Calculated properties

| crystal | case | method | remark | Mo–C distance in the transition state, breaking bond [Å] | modulus of the imaginary harmonic frequency of the transition structure on a rigid slab [cm⁻¹] | net charge on the adsorbate at the saddle point (Bader partitioning) [e] | ZPVE correction to the forward barrier height [eV] |
|---|---|---|---|---|---|---|---|
| Mo(CO)6* dissociation into Mo(CO)5* and CO* on O-precovered Mo(321) (10.8 O/nm²) | 1.67 nm² cell | rev-vdW-DF2 | the layer rearranges into a higher form than its reference, and a lower one may exist | 2.71 | 18 | -3.16 | -0.13 |